Calculated properties

| Crystal | Symmetry | Theory | Remark | Mixing energy relative to K₄HgAs₂ and K₄HgP₂ in the R3̄m structure [meV atom⁻¹] |
|---|---|---|---|---|
| K₄HgAsP | R3m | WC | doubtful: it includes the strain energy of another functional's geometry | 0.776 |